formula, functional, remark, ion-clamped dielectric constant, total static dielectric constant
"melt-quenched amorphous HfO2–Y2O3–Al2O3–TiO2 (65.5 mol% HfO2, 14.5 mol% Y2O3, 6.7 mol% Al2O3, 13.3 mol% TiO2)", r2SCAN+rVV10, a learned potential made the glass, 4.17, 18.4
melt-quenched amorphous B0.5Si0.5O1.07N0.46, r2SCAN+rVV10, a learned potential made the glass; the cells have voids, 2.49, 4.24
amorphous Ge22Sb22Se34Te22, r2SCAN+rVV10, a learned potential made the glass, 13.5, 30.6
amorphous Sb32Si7Te61, r2SCAN+rVV10, a learned potential made the glass, 18.6, 46.0
amorphous Sn53In35Zn12 oxide, r2SCAN+rVV10, a learned potential made the glass, 4.41, 15.3
"melt-quenched amorphous Al2O3–ZrO2–SiO2 (61.3 mol% Al2O3, 29 mol% ZrO2, 9.7 mol% SiO2)", r2SCAN+rVV10, a learned potential made the glass, 3.12, 10.0
melt-quenched amorphous SiO2-TiO2 (molar ratio 92:8), r2SCAN+rVV10, a learned potential made the glass, 2.25, 4.14
melt-quenched amorphous Ge22Sb10Te29Se39 (at.%), r2SCAN+rVV10, a learned potential made the glass, 10.2, 17.4
"melt-quenched amorphous SiO2–K2O–B2O3 (72.6 mol% SiO2, 19.1 mol% K2O, 8.3 mol% B2O3)", r2SCAN+rVV10, a learned potential made the glass, 2.14, 5.55
melt-quenched amorphous Al0.42Ba0.34B0.24O1.12N0.14, r2SCAN+rVV10, a learned potential made the glass, 2.98, 10.4
"melt-quenched amorphous HfO2–SiO2–Al2O3 (62.4 mol% HfO2, 31.7 mol% SiO2, 5.8 mol% Al2O3)", r2SCAN+rVV10, a learned potential made the glass, 3.43, 11.8
amorphous Ta50Ti42Nb8 oxide, r2SCAN+rVV10, a learned potential made the glass, 4.75, 24.1